Simulation summary

According to RPBE//r²SCAN+rVV10, the etch step *Zr + *OH + HF(g) + H2O(g) → *Zr-F + H2O(g) + H2O(g) (HF turning OH into H2O, with H2O as the proton's relay) on hydroxylated monoclinic ZrO2(001), with 7.5 bridging OH per nm² (1.07 nm² cell) (remark: not checked against measurements; a better way to the gas may need less) has an energy to remove the two co-adsorbed product molecules to the gas phase of 0.08 eV. At the HSE06-D3(BJ)//r²SCAN+rVV10 with a CCSD(T) cluster correction level, the etch step (*N)3Si(NH2) + HF(g) + H2O(g) → (*N)3SiF + H2O(g) + NH3(g) (HF replacing NH2, with H2O as the proton's relay) on β-Si₃N₄(101̄0) slab capped with 4.5 NH₂/nm² and 4.5 NH/nm² (simulation cell of 1.32 nm²) (remark: not checked against measurements; a better way to the gas may need less) shows an energy to remove the two co-adsorbed product molecules to the gas phase of 1.03 eV. According to r²SCAN+rVV10, the etch step *Ga + *OH + HCl(g) + H2O(g) → *Ga-Cl + H2O(g) + H2O(g) (HCl turning OH into H2O, with H2O as the proton's relay) on (110) surface of GaAs capped with one OH on each top-layer Ga and one H on each top-layer As (surface area of 1.35 nm² per cell) (remark: not checked against measurements; a better way to the gas may need less; the surface is metastable, as it has a lower form) has a co-desorption energy of the two gaseous products of 1.41 eV. At the ωB97M-V//r²SCAN+rVV10 level, the etch step (*O)SiF3 + HF(g) + NH3(g) → *OH + NH3(g) + SiF4(g) (HF breaking the last Si-O back bond, with NH3 as the proton's relay; once the site has reacted with 2 HF) on amorphous SiO₂ surface with an OH density of 4.1 nm⁻² (starting geometry around one Si atom: Si-F bonds of 1.57, 1.57 and 1.57 Å, Si-O bond of 1.59 Å, in a cell of 1.45 nm²) (remark: not checked against measurements; one patch of a glass that a learned potential made; one site of one small amorphous model; the surface is metastable, as it has a lower form) shows a co-desorption energy of the two gaseous products of 0.94 eV. According to HSE06-D3(BJ)//r²SCAN+rVV10, the etch step *Hf + *OH + HF(g) + HF(g) → *Hf-F + HF(g) + H2O(g) (HF turning OH into H2O, with a second HF as the proton's relay) on monoclinic HfO₂(001) with 7.6 bridging OH nm⁻² (surface area of 1.06 nm² per cell) (remark: not checked against measurements; a better way to the gas may need less) has a co-desorption energy of the two gaseous products of 1.83 eV. According to RPBE//r²SCAN+rVV10, the etch step *In + *OH + HF(g) + HF(g) → *In-F + HF(g) + H2O(g) (HF turning OH into H2O, with a second HF as the proton's relay) on hydroxylated bixbyite In₂O₃(111) with 3.4 OH per nm² in bridging sites (simulation cell of 1.78 nm²) (remark: not checked against measurements; includes a rearrangement after desorption) has an energy to remove the two co-adsorbed product molecules to the gas phase of 0.79 eV.